With DFT (PBEsol), we obtain for Ta₂Rh (I4/mcm, No. 140) (cell parameters taken from Ta₂Co) an out-of-plane (c-axis) ρλ product of 13.53 10⁻¹⁶ Ω m².

Calculations on W₄Rh (I4/m, No. 87) (cell parameters taken from W₄Ag) with DFT (r2SCAN) yield an out-of-plane (c-axis) ρλ product of 7.096 10⁻¹⁶ Ω m².

Calculations on W₂Si (I4/mcm, No. 140) with DFT (r2SCAN) yield an out-of-plane (c-axis) ρλ product of 6.337 10⁻¹⁶ Ω m².

With DFT (r2SCAN), we obtain for SrMgAl₂ (R3m, No. 160) an out-of-plane (c-axis) ρλ product of 15.07 10⁻¹⁶ Ω m².

Calculations on Ba₂Zn₃ (R3̄m, No. 166) (cell parameters taken from Ba₂Au₃) with DFT (PBEsol) yield an out-of-plane (c-axis) ρλ product of 33.85 10⁻¹⁶ Ω m².

Calculations on TiHfAu (P-3m1) (on the lattice of TiNbAu) with DFT (r2SCAN) yield an out-of-plane (c-axis) ρλ product of 9.858 10⁻¹⁶ Ω m².

With DFT (r2SCAN), we obtain for Sr₂Zn₃Al (P6̄m2, No. 187) an out-of-plane (c-axis) ρλ product of 16.44 10⁻¹⁶ Ω m².

Calculations on Hf₂TiC₃ (I4/mmm, No. 139) (cell parameters taken from Hf₂ZrC₃) with DFT (PBEsol) yield an out-of-plane (c-axis) ρλ product of 28.01 10⁻¹⁶ Ω m².

With DFT (r2SCAN), we obtain for Cu2Al (P4/nmm) an out-of-plane (c-axis) ρλ product of 8.540 10⁻¹⁶ Ω m².

Calculations on Nb2Pd (P4/nmm) with DFT (PBEsol) (remark: doubtful) yield an out-of-plane (c-axis) ρλ product of 14.37 10⁻¹⁶ Ω m².

With DFT (PBEsol), we obtain for MoTaN (P4/nmm) an out-of-plane (c-axis) ρλ product of 22.93 10⁻¹⁶ Ω m².

Calculations on LaScZn4 (P6/mmm) with DFT (r2SCAN) yield an out-of-plane (c-axis) ρλ product of 18.65 10⁻¹⁶ Ω m².

With DFT (r2SCAN), we obtain for ordered TiZnIn₀.₅Ga₀.₅ (P6̄m2, No. 187) an out-of-plane (c-axis) ρλ product of 50.50 10⁻¹⁶ Ω m².

Calculations on YAgZnAl2 (I4mm) with DFT (r2SCAN) yield an out-of-plane (c-axis) ρλ product of 14.23 10⁻¹⁶ Ω m².

Calculations on BaPt₂Al₂ (I4/mmm, No. 139) (cell parameters taken from BaPt₂Zn₂) with DFT (PBEsol) yield an out-of-plane (c-axis) ρλ product of 18.39 10⁻¹⁶ Ω m².

With DFT (r2SCAN), we obtain for LaRu (P6₃/mmc, No. 194) an out-of-plane (c-axis) ρλ product of 7.824 10⁻¹⁶ Ω m².